transition-state theory on optB88-vdW//r2SCAN+rVV10 gives HfCl4 adsorbed on a full inhibitor layer of (dimethylamino)trimethylsilane (bound by SiMe3(NMe2) → SiC5H14N* + ½ H2; 1.9 per nm²), less one molecule per cell, on clean copper (110) surface (A = 1.08 nm², P = 10 Pa) (remark: not checked against measurements; the inhibitors move aside, over an unknown barrier; with estimated vibrations) a log₁₀ of the equilibrium fractional surface coverage of the undissociated molecule at 250 °C, reactions excluded of 0.0. transition-state theory on rev-vdW-DF2//r2SCAN+rVV10 predicts that GaCl3 adsorbed on a full inhibitor layer of butanethiol (bound by BuSH → C4H9S* + ½ H2; 5.6 per nm²), less one molecule per cell, on TiN (100), bare (A = 1.78 nm², P = 10 Pa) (remark: not checked against measurements; the reference layer relaxed to a lower form; with estimated vibrations) has a log₁₀ of the equilibrium fractional surface coverage of the undissociated molecule at 250 °C, reactions excluded of -9.1.